Within r2SCAN+rVV10, a short-circuited SrIrO₃/KNbO₃/SrIrO₃ (001) capacitor with a tetragonal P4mm film and IrO₂-terminated electrodes (17 cation planes thick, ending in KO, cubic perovskite SrIrO3 strained to fit the film, abrupt single-domain model, at the interface that the polarization points toward) (remark: not checked against measurements) is found to have an areal density of K(film)–Ir(electrode) contacts of 25.4 per nm², a closest K(film)···Ir(electrode) contact of 3.36 Å, an average K–Ir contact length (K in the film, Ir in the electrode) of 3.36 Å, an areal density of K(film)–Sr(electrode) contacts of 6.3 per nm², a closest K(film)···Sr(electrode) contact of 3.83 Å and an average K–Sr contact length (K in the film, Sr in the electrode) of 3.83 Å.